DFT results

amorphous Si3N4 with 4.3 NH2 and 4.3 NH per nm², reaction N-H* + Ru(EtCp)2 → N-Ru(EtCp)* + EtCpH (Ru(EtCp)2 = bis(ethylcyclopentadienyl)ruthenium) at a full inhibitor layer of 2,2,6,6-tetramethyl-3,5-heptanedione (enol) (bound by Hthd + NH2* → C11H19O2* + NH3; 1.7 per nm²), 1.16 nm² cell by r²SCAN+rVV10 (remark: not checked against measurements; from a constrained structure, not a true saddle; its edge-sharing tetrahedra may be unusually reactive; one patch of a glass that a learned potential made; the slab has a lower form) -> transition-state energy relative to the separated reactants 7.54 eV, activation barrier from the adsorbed state 8.32 eV, shift of the transition-state energy by the inhibitor, inhibited less uninhibited surface, each at its best site 5.92 eV
dried amorphous SiO2, with strained, exposed Si and 1.4 free OH per nm², reaction [C6H6N]* + Ru(tmm)(CO)3 → [C6H6N]Ru(tmm)(CO)2* + CO (Ru(tmm)(CO)3 = tricarbonyl(trimethylenemethane)ruthenium) at a full inhibitor layer of aniline (bound by aniline → C6H6N* + H*; 1.4 per nm²), 1.45 nm² cell by optB88-vdW//r²SCAN+rVV10 (remark: not checked against measurements; an unconfirmed saddle; one patch of a glass that a learned potential made; the slab has a lower form) -> transition-state energy relative to the separated reactants 0.94 eV, activation barrier from the adsorbed state 1.80 eV